First-principles data

## clean Si(100)-p(2×2) with buckled dimers, Si atom (in H8NSi3; bonded to 2 H and N, and to Si of the surface) of reacted trisilylamine (split into H8NSi3 (on Si) and H (on Si)), coverage = 0.85/nm2
r²SCAN ΔSCF on r²SCAN+rVV10 geometries results
remark: its lab check passed, but had no case like this; other products may be lower
core-level Si 2p3/2 binding energy (from the vacuum level of the adsorbate-free surface, calibrated to one measured line): 105.94 eV
core-level Si 2p3/2 binding-energy shift (relative to the substrate's own line): 1.69 eV
initial-state part of the Si 2p3/2 shift (relative to the substrate's own line): 0.59 eV
final-state (screening) part of the Si 2p3/2 shift (relative to the substrate's own line): 1.10 eV

## amorphous SiO2 with 4.1 OH per nm², surface Si atom (bonded to 3 O, and to N of the adsorbate; 1.7 Å below the adsorbate-free surface's top heavy atom) beside the adsorbed product of the step OH* + aniline → NHPh* + H2O, coverage 0.69 per nm²
r²SCAN ΔSCF on r²SCAN+rVV10 geometries results
remark: its lab check passed, but had no case like this; one small patch, and a learned potential made the glass; the surface is metastable, as it has a lower form; the product may have lower forms
core-level Si 2p3/2 binding energy (from the vacuum level of the adsorbate-free surface, calibrated to one measured line): 108.52 eV
core-level Si 2p3/2 binding-energy shift (relative to the substrate's own line): -0.34 eV
initial-state part of the Si 2p3/2 shift (relative to the substrate's own line): -0.24 eV
final-state (screening) part of the Si 2p3/2 shift (relative to the substrate's own line): -0.10 eV